Calculated properties

With LDA, we obtain for fluorite-type Al2Cu (111) (No. 225) (13.2 Å thick layer) (remark: doubtful: it includes the strain energy of another functional's geometry) a surface energy of 1.42 J/m².

Calculations on AlIn2Ga2P5 (No. 119) with LDA yield an electron effective mass of 0.11 electron masses.

With PBE, we obtain for ordered RuGe0.5Si0.5 (100) (No. 4) (4.8 Å thick layer) a work function of 4.53 eV.

With PBE+D3, we obtain for a neutral In vacancy (V_In) (site 2 of 3) in ordered In1.5Ga0.5O3 (No. 146) (40 atoms/cell) a net spin moment of the cell of 3 μB and a largest spin moment on one atom of 0.518 μB.

Calculations on Ti2InC MAX phase with PBE yield a density of states within about 0.2 eV of the Fermi level of 0.305 states/eV per atom.

Calculations on Y3InP3N (No. 123) with HSEsol yield a calculated band gap of 0.00 eV.

With PBE, we obtain for a substitutional Ta impurity at the Nb site (Ta_Nb) in HfNbGa4 (No. 47) (1 out of 6) a substitution energy of 0.43 eV.

With revPBE, we obtain for a (111) slab of CaCd3 (ca. 13 Å thick, outermost calcium exchanged for lanthanum) a work function of 2.78 eV.

With WC, we obtain for the (11-20) surface of SrGe2 (P-3m1) (12.5 Å film) a work function of 3.55 eV.

Calculations on CoPd2Ni (110) (No. 25) (6.4 Å thick layer) with PBEsol yield a magnetic moment of 0.86 μB per atom.

Calculations on a substitutional As impurity at the O site (As_O) (next to 2 Al, 1 Cu and 1 In) in Cu2InAlO4 (No. 10) (with 12.5% arsenic) with LDA yield a lattice constant a of 5.451 Å, a lattice constant b of 3.115 Å, a lattice constant c of 6.228 Å, a mean distance from the doped site to its 4 nearest neighbours of 2.454 Å and a change in volume per atom of 5.390 %.

Calculations on W2MoSi6 (No. 139) with PET-OMat-S (machine-learned potential) yield a bulk modulus of 211 GPa.

Calculations on CdZn3S3Se (No. 160) with PBEsol yield a volume of 21.3 Å³ per atom.

Calculations on α-arsenic tritelluride (100) (No. 12) (7.0 Å thick layer) with HSE06@PBE yield a calculated band gap of 0.95 eV. In experiments on bulk As2Te3 (C2/m), the band gap is 1.0 eV (298 K).

Calculations on BaAlSi (11-20) (No. 187) (8.6 Å thick layer) with PBEsol yield a work function of 3.35 eV.

Calculations on a substitutional Mg impurity at the Ga site (Mg_Ga) (site 1 of 2) in InGa2Al2As5 (No. 8) (1 out of 6) with PBEsol yield a lattice constant a of 7.067 Å, a lattice constant b of 4.084 Å, a lattice constant c of 16.85 Å, a mean distance from the doped site to its 4 nearest neighbours of 2.564 Å and a change in volume per atom of 0.901 %.